Simulation summary

Within r2SCAN, a (001) film of MoRu6 (about 12 Å thick ({210} on the underlying cubic axes), with Co for the outermost Ru) (remark: doubtful) is found to have a work function of 4.26 eV. the ScZr2Rh4Zn (11-20) surface [No. 166] (4.5 Å thick) was studied in PBEsol, where its work function equals 4.08 eV. the NiSeS (001) surface [No. 198] (8.5 Å thick) was studied in r2SCAN, where its work function equals 4.90 eV. Within EV93, the HfZrRuCo (110) surface [No. 216] (9.0 Å thick) (remark: doubtful) is found to have a work function of 3.64 eV. The (100) surface of In2GaTe2Se [Imm2] (8.4 Å film) was studied in HSE06, where its work function equals 4.62 eV. the V2IrC (11-20) surface [No. 194] (7.1 Å thick) was studied in v2-sregTM, where its work function equals 4.31 eV. Within MS-B86bl, the (100) surface of In4PAs2Sb [I-42m] (6.1 Å film) is found to have a work function of 4.86 eV. the epsilon-nickel nitride (11-20) surface (11.4 Å thick) was studied in HSE06, where its work function equals 4.62 eV. Within PBEsol, the Ti3CuAl2 (001) surface [No. 10] (20.5 Å thick) is found to have a work function of 4.31 eV. Within r²SCAN+SOC, the ScHf2Si2 (100) surface [No. 127] (7.0 Å thick) is found to have a work function of 3.67 eV. the Fe3Al2 (010) surface [No. 43] (6.1 Å thick) was studied in HSE06 (remark: doubtful: the cells may differ in a second way, such as a distortion that only some of them made, so their differences needn't come from the stated change), where its work function equals 4.46 eV. Within LDA, the ZrTi5C6 (010) surface [No. 12] (13.9 Å thick) is found to have a work function of 4.25 eV. the ScZr8 (10-10) surface [No. 191] (7.4 Å thick) was studied in PBEsol, where its work function equals 4.24 eV. the NiCu (001) surface [No. 12] (4.2 Å thick) was studied in vdW-DF-cx, where its work function equals 4.65 eV. the SrNiIn4 (110) surface [No. 63] (4.3 Å thick) was studied in HSE06, where its work function equals 3.64 eV. the TiTaMo4 (010) surface [No. 65] (4.8 Å thick) was studied in r2SCAN, where its work function equals 3.63 eV. Within r²SCAN+rVV10, the Ru2Al3 (110) surface [No. 139] (8.7 Å thick) is found to have a work function of 4.68 eV. the ditantalum silicide (100) surface [No. 62] (10.1 Å thick) was studied in HSE12s, where its work function equals 3.72 eV. Within r²SCAN+rVV10, the (110) surface of BaPdIn [C2/m] (8.8 Å film) is found to have a work function of 3.55 eV. Within BLYP, a thin film exposing the (001) face of Ta4Au (thickness ≈ 11 Å, indexed as {110} in the underlying cubic cell, Mo substituted for the outermost Ta) is found to have a work function of 4.04 eV. the CuSn2 (100) surface [No. 62] (10.7 Å thick) was studied in r²SCAN+SOC, where its work function equals 4.40 eV. the uranium arsenide (001) surface [No. 225] (17.1 Å thick) was studied in MVS, where its work function equals 3.79 eV. Within r²SCAN+rVV10, the (111) surface of Sc6Al2O [Fm-3m] (5.1 Å film) is found to have a work function of 4.04 eV. Within HSE12, the BaPdP (100) surface [No. 109] (8.7 Å thick) is found to have a work function of 2.76 eV. Within HSE06, a thin film exposing the (110) face of Y4PtIn3 (thickness: approx. 10 Å, indexing: ordered cell, substitution: La for outermost Y) (remark: doubtful: this k-mesh is coarse for a metal) is found to have a work function of 2.84 eV. the Fe2NiAs (100) surface [No. 82] (9.1 Å thick) was studied in HSE06 (remark: doubtful), where its work function equals 4.20 eV. The (100) surface of BaPd2GeAs [I4/mmm] (8.8 Å film) was studied in r²SCAN+rVV10, where its work function equals 3.71 eV. Within HSE06, the (10-10) surface of Ti3Co2Al3 [P-62m] (5.8 Å film) is found to have a work function of 4.25 eV. the ordered Zr2Ge0.5Si0.5 (101) surface [No. 124] (6.2 Å thick) was studied in r2SCAN, where its work function equals 3.24 eV. the HfZr2Cu (110) surface [No. 123] (6.7 Å thick) was studied in r²SCAN+D3(BJ)-ATM+SOC, where its work function equals 3.84 eV. the Sc3Se2S (100) surface [No. 71] (9.4 Å thick) was studied in PBEsol, where its work function equals 3.18 eV. the La3AgAl3Ge2 (10-10) surface [No. 189] (6.3 Å thick) was studied in HSE03, where its work function equals 2.59 eV.